Calculated properties

PBE+D3 run on AlIn4N5 (C2/m, #12), ε_biax = -1% in the (001) plane finished: m_e* = 0.11 m_0